First-principles data

Crystal & Symmetry & Theory & Remark & Computed VBM–CBM gap [eV] \\
\hline
Cs5Ge3 & P1 & r2SCAN & - & 0.0 \\
AlGdMgO4 & No. 62 & HSE06 & - & 5.1 \\
Bi2HgO2SSe & No. 25 & HSE06 & - & 0.9 \\
Cl2CsF4RbTe & No. 2 & r2SCAN & - & 4.3 \\
As5Ga2Ru3 & No. 217 & HSE06 & - & 0.5 \\
ZrCu2Zn & Fm-3m & r2SCAN & - & 0.0 \\
Al8Lu3Tm & No. 156 & r2SCAN & 4f levels left out & 0.0 \\
O2Rb2Zn & No. 72 & r2SCAN+rVV10 & - & 2.7 \\
K2ZrO3 (potassium zirconate) & No. 62 & DD-r2SCANH with spin-orbit coupling & - & 7.1 \\
Sb2SnTe & No. 160 & HSE06 & - & 0.0 \\
Ge2Sr5Te2 & No. 64 & HSE06 & - & 1.4 \\
SO2F2 (sulfuryl fluoride) & No. 42 & HSE06 & - & 8.2 \\
Bi2O4Pb & No. 12 & HSE06 & - & 1.6 \\
Ga4KNa3Te8 & No. 4 & HSE06 & - & 2.4 \\
AgCd2GaS2Se2 & No. 8 & an optimally tuned hybrid with spin-orbit coupling & - & 1.4 \\
LiMoO2 & Fd-3m & r2SCAN+U & - & 3.2 \\